{"compound": "monoclinic K3Ce2ScS6", "space_group": "C2/m, No. 12", "method": "r2SCAN+rVV10", "effective density of valence states at 300 K [per cm³]": 1.3e+21, "distance to the next valence band of its spin [eV]": 0.00, "distance to the valence top of the other spin [eV]": 2.03}
{"compound": "tetragonal VWRh2", "space_group": "P4/mmm, No. 123", "method": "DFT (r2SCAN)", "states at Fermi level with spin-orbit coupling [per eV per atom]": 0.77, "cohesive energy with spin-orbit coupling [eV/atom]": 5.95}
{"compound": "Sr2GaGeP", "space_group": "P21/m", "method": "r2SCAN+rVV10", "electrons per atom (filled shells, Ga 4s)": 1.1, "band centre from the valence band top (filled shells, Ga 4s) [eV]": -7.14, "electrons per atom (filled shells, Ga 4p)": 2.2, "electrons per atom (filled shells, Ge 4s)": 1.5, "band centre from the valence band top (filled shells, Ge 4s) [eV]": -7.95, "electrons per atom (filled shells, Ge 4p)": 3.5}
{"compound": "tetragonal Y5Al2Te", "space_group": "I4/mcm, No. 140", "method": "DFT (r2SCAN)", "states at the Fermi level [per eV per atom]": 0.86}
{"compound": "BaPt3Au2", "space_group": "P6/mmm", "method": "DFT (r2SCAN)", "shear modulus [GPa]": 54.3, "Young's modulus [GPa]": 144, "Poisson ratio": 0.33, "density [g/cm³]": 15.2, "hydrostatic bulk modulus [GPa]": 137, "universal anisotropy index": 0.07}
{"compound": "pyrite-type RhSe2", "space_group": "Pa-3", "method": "DFT (r2SCAN)", "permittivity at 633 nm (ε1)": 12, "permittivity at 633 nm (ε2)": 6.0}
{"compound": "hexagonal Sc3ZnAl3Ge2", "space_group": "P-62m, No. 189", "method": "DFT (r2SCAN)", "electrons per atom (filled shells, Ge 4s)": 1.3, "band centre from the Fermi level (filled shells, Ge 4s) [eV]": -9.32, "electrons per atom (filled shells, Ge 4p)": 3.2, "band centre from the Fermi level (filled shells, Ge 4p) [eV]": -3.34}
{"compound": "orthorhombic Y2NbCo2", "space_group": "Immm, No. 71", "method": "DFT (r2SCAN)", "elastic constant (C44) [GPa]": 27.2, "elastic constant (C55) [GPa]": 41.2, "elastic constant (C66) [GPa]": 47.2}
{"compound": "tetragonal SrMnAgP", "space_group": "P4/nmm, No. 129", "method": "DFT (r2SCAN)", "mean Bader charge (Sr) [e]": 1.40, "mean Bader charge (Mn) [e]": 0.74, "mean Bader charge (Ag) [e]": -0.52, "mean Bader charge (P) [e]": -1.62}
{"compound": "orthorhombic BaTiOF4", "space_group": "Pbcm, No. 57", "method": "DFT (r2SCAN)", "electron density of states mass [m_e]": 13, "effective density of conduction states at 300 K [per cm³]": 1.2e+21, "distance to the next conduction band [eV]": 0.00, "hole mass [m_e]": 2.7, "hole density of states mass [m_e]": 6.8, "effective density of valence states at 300 K [per cm³]": 4.5e+20}
{"compound": "NiAl12", "space_group": "Im-3", "method": "DFT (r2SCAN)", "volume [Å³ per atom]": 15.9}
{"compound": "rhombohedral Mn4GaGe3", "space_group": "R3, No. 146", "method": "DFT (r2SCAN)", "elastic constant (C11) [GPa]": 133, "elastic constant (C12) [GPa]": 48.0, "elastic constant (C13) [GPa]": 54.3, "elastic constant (C33) [GPa]": 129, "elastic constant (C44) [GPa]": 56.6, "elastic constant (C14) [GPa]": 7.7}
{"compound": "monoclinic Sc8RuIr2", "space_group": "C2/m, No. 12", "system": "Ru-99 Moessbauer spectrometry", "method": "DFT (r2SCAN)", "isomer shift against Ru metal (Ru) [mm/s]": 0.22, "quadrupole coupling (Ru) [mm/s]": 0.48, "field gradient Vzz (Ru) [×10²¹ V/m²]": 6.23, "field gradient's asymmetry (Ru)": 0.80}
{"compound": "orthorhombic Ca3PdGa2", "space_group": "Pnma, No. 62", "method": "DFT (r2SCAN)", "resistivity times mean free path along worst axis [×10⁻¹⁶ Ω m²]": 44.4}
{"compound": "orthorhombic Ir2In3", "space_group": "Immm, No. 71", "method": "DFT (r2SCAN)", "states at the Fermi level per eV per atom of its element (Ir 5d)": 0.49, "states at the Fermi level per eV per atom of its element (In 5s)": 0.057, "states at the Fermi level per eV per atom of its element (In 5p)": 0.23}
{"compound": "hexagonal InBi (indium bismuthide)", "space_group": "P63mc, No. 186", "method": "r2SCAN+rVV10", "quadrupole coupling size (Bi) [MHz]": 19.7, "highest NQR line (Bi) [MHz]": 3.28}
{"compound": "Sr2Rh5Cu12", "space_group": "R-3m", "method": "DFT (r2SCAN)", "states at the Fermi level [per eV per atom]": 0.48}
{"compound": "orthorhombic Ce2Br5F2", "space_group": "Cmmm, No. 65", "method": "r2SCAN+U", "magnetisation [T]": 0.039, "spin polarisation at Fermi level [%]": 95}
{"compound": "rhombohedral Na2TlUCl6", "space_group": "R3, No. 146", "method": "hybrid DFT (HSE06)", "sizes of the largest moments within atomic spheres (U) [μB]": 2.72}
{"compound": "MnAsO4", "space_group": "Cc", "method": "r2SCAN+U", "net moment [μB per atom]": 0.67}
{"compound": "monoclinic MgPd6In3", "space_group": "P21/m, No. 11", "method": "DFT (r2SCAN)", "plasma frequency [eV]": 5.11, "rms Fermi velocity [×10⁵ m/s]": 7.05, "resistivity times mean free path [×10⁻¹⁶ Ω m²]": 14.3, "lowest plasma frequency [eV]": 4.10, "highest plasma frequency [eV]": 6.16, "resistivity times mean free path along best axis [×10⁻¹⁶ Ω m²]": 10.1}
{"compound": "monoclinic Cs2SiSe3", "space_group": "C2/m, No. 12", "method": "r2SCAN+rVV10", "theoretical least direct gap [eV]": 2.67}
{"compound": "K4W2O6S2·3H2O", "space_group": "C2/c", "method": "DFT (r2SCAN)", "elastic constant (C46) [GPa]": 0.5}
{"compound": "hexagonal ZrRhIr", "space_group": "P63/mmc, No. 194", "method": "DFT (r2SCAN)", "mean Bader basin volume (Zr) [Å³]": 11.7, "mean Bader basin volume (Rh) [Å³]": 17.0, "mean Bader basin volume (Ir) [Å³]": 19.5}
{"compound": "tetragonal Ba2CdS2F2", "space_group": "P-4m2, No. 115", "method": "DFT (r2SCAN)", "electron density of states mass [m_e]": 0.42, "effective density of conduction states at 300 K [per cm³]": 6.7e+18, "distance to the next conduction band [eV]": 0.86, "hole mass [m_e]": 1.7, "hole density of states mass [m_e]": 4.8, "effective density of valence states at 300 K [per cm³]": 2.7e+20}
{"compound": "monoclinic Th4Sb2AsP", "space_group": "P2/m, No. 10", "method": "r2SCAN+rVV10", "mean Bader charge (Th) [e]": 1.76, "mean Bader charge (Sb) [e]": -1.59, "mean Bader charge (As) [e]": -1.85, "mean Bader charge (P) [e]": -2.01}
{"compound": "rhombohedral RaSr3I8", "space_group": "R-3m, No. 166", "method": "r2SCAN+rVV10", "theoretical least direct gap with spin-orbit coupling [eV]": 3.77}
{"compound": "monoclinic ordered Hg0.5Cd0.5O", "space_group": "C2/m, No. 12", "method": "DFT (r2SCAN)", "mean Bader charge (Hg) [e]": 0.82, "mean Bader charge (Cd) [e]": 1.34, "mean Bader charge (O) [e]": -1.08}
{"compound": "orthorhombic La5Sn11", "space_group": "Immm, No. 71", "method": "DFT (r2SCAN)", "volume [Å³ per atom]": 29.6}
{"compound": "RaZr2F10", "space_group": "C2/c", "method": "DFT (r2SCAN)", "energy above hull [meV/atom]": 12, "cohesive energy [eV/atom]": 5.76, "density [g/cm³]": 4.84, "formation energy with spin-orbit coupling [eV/atom]": -4.096}
{"compound": "orthorhombic La2ZnIn3", "space_group": "Pmm2, No. 25", "method": "DFT (r2SCAN)", "states at the Fermi level [per eV per atom]": 0.59}
{"compound": "tetragonal Sr2Au4SnSi3", "space_group": "P-4m2, No. 115", "method": "DFT (r2SCAN)", "width of hyperbolic range [eV]": 0.00, "mean interband ε2 from 800 to 2500 nm": 23}